First-principles data

Hf4NbC2N3 (#8), silicon atom occupying a carbon lattice site (Si_C) (site 1 of 2), 1 in 6 / BEEF-vdW (remark: doubtful: it includes the strain energy of another functional's geometry) / substitution energy E_sub 3.99 eV
InSnSb (11-20) (#160), 4.2 Å film / GGA-PBEsol / E_surf 0.42 J m⁻²
RaCd2P2 (100) (#139), 8.5 Å film / mTASK / electron affinity χ 1.88 eV
MgGa3 (Pm-3m), Si substituting for Ga, 1 in 24 / GGA-PBEsol / substitution energy E_sub 0.50 eV
CoNi (#62) / EAM (force field) / mean atomic volume 11.0 Å³/atom
WCrO4 (Cmmm), (010) surface, 6.7 Å film / HSE (remark: not the ground state; doubtful: it includes the strain energy of another functional's geometry) / E_surf 0.85 J m⁻²
Ru3PtAl4 (#166), neutral aluminum antisite on the ruthenium site (Al_Ru) (14-fold site), 32-atom cell / r²SCAN / average displacement of first-nearest-neighbor atoms away from the defect site 0.025 Å / maximum host-atom displacement Δr_max 0.195 Å
Y2SiSe (10-10) (#166), 3.5 Å film / HSE / near-Fermi-level density of states (DOS, window half-width ≈ 0.2 eV) 0.329 states/eV per atom
sulphotsumoite (Bi3Te2S), phosphorus atom occupying a tellurium lattice site (P_Te) (3-fold site), 1 in 16 / DFT-LDA / theoretical electronic gap between occupied and empty levels 0.000 eV
Ca4Ag4Te4I3Cl (#8) / r2SCAN+D3(BJ) / hole effective mass (harmonic mean over directions) 0.570 m0
InGa4ScN6 (#25) / GGA-PBEsol / enthalpy of formation -0.66 eV/atom
V2NiCu (110) (#123), 8.8 Å film / r²SCAN / theoretical bandgap 0.00 eV
Ba3Sr4 (#139) / GGA-PBEsol / min. optical phonon freq. at Γ (imag. as negative) 36.43 1/cm
BiSb3Te3 (C2/m), S substituting for Te (next to 3 Sb), 1 in 18 / vdW-DF3-opt1 / theoretical electronic gap between occupied and empty levels 0.000 eV
Hf3Zn3N (Fd-3m), Sr substituting for Hf, 1 in 12 / BEEF-vdW (remark: doubtful: it includes the strain energy of another functional's geometry) / substitution energy E_sub 2.21 eV
BaCaIr2O8 (C2) / r²SCAN / enthalpy of formation -1.55 eV/atom
Sb3Se4 (#166) / HSE06+D3(BJ) (remark: doubtful: it includes the strain energy of another functional's geometry) / enthalpy of formation -0.15 eV/atom
IrPdGe2 (Pmn21) / PET-OMAD-S (machine-learned potential) / G_VRH 62.94 GPa / E_VRH 167.4 GPa / VRH Poisson's ratio 0.330 / polycrystalline longitudinal sound velocity 4.570 km/s / transverse acoustic velocity vT in polycrystalline form 2.302 km/s / ΘD (elastic) 308.1 K
Co3Ni (#194) / PET-OMat-S (machine-learned potential) / mean atomic volume 10.8 Å³/atom
Pd6BiO8 (#225) / r²SCAN / a-axis lattice constant 9.642 Å
InGa2Te4 (#82), neutral gallium monovacancy (V_Ga), 35-atom cell, from the pure elements / MS0 (remark: doubtful: it includes the strain energy of another functional's geometry) / formation enthalpy -1.35 eV
bixbyite In2O3 (Ia-3), Pb substituting for In (site 1 of 2), 1 in 16 / r²SCAN / theoretical largest energy gap near the Fermi level 1.097 eV / theoretical electronic gap between occupied and empty levels 0.000 eV [experiment: undoped In2O3 (cubic, Ia-3): band gap 2.8 eV (direct)]
Y2Co3RhB4C2 (#21) / RPA@r2SCAN / enthalpy of formation -0.47 eV/atom
AgSbGa2S5, ruthenium atom occupying an antimony lattice site (Ru_Sb) in a sheet, 1 in 4 / r²SCAN (remark: doubtful) / M_tot per cell 0.970 μB
SeS (#19) / HSE06+D3(BJ) / theoretical largest energy gap near the Fermi level 2.163 eV / theoretical electronic gap between occupied and empty levels 2.163 eV
RuNi2Al3 (P-3m1), neutral Ni vacancy, 36-atom cell, from the pure elements / GGA-PBEsol / formation enthalpy 1.16 eV
Hf2WIrO8 (#65), neutral native oxygen interstitial (O_i), 24-atom cell, from the pure elements / r2SCAN+D3(BJ) / formation enthalpy -0.88 eV
alpha-cristobalite GeO2 (#92), gallium atom occupying a germanium lattice site (Ga_Ge), 1 in 8 / OFR2 (remark: doubtful: it includes the strain energy of another functional's geometry) / substitution energy E_sub 2.03 eV
AgPd7 (#12) / PET-MAD-S 1.6 (machine-learned potential) / enthalpy of formation 0.00 eV/atom
In2AlAs2Sb (#1), neutral indium monovacancy (V_In) (site 2 of 4), 24-atom cell, from the pure elements / SCAN (remark: doubtful: it includes the strain energy of another functional's geometry) / formation enthalpy 2.61 eV
Hg3ZnS2Se2 (Cmm2), neutral S vacancy, 32-atom cell, from the pure elements / GGA-PBEsol / formation enthalpy 1.66 eV
Ag2Cu3Al8 (Cmmm), neutral Al vacancy (10-fold site), 26-atom cell / rMS-RPBEl / near-Fermi-level density of states (DOS, window half-width ≈ 0.4 eV) 0.269 states/eV per atom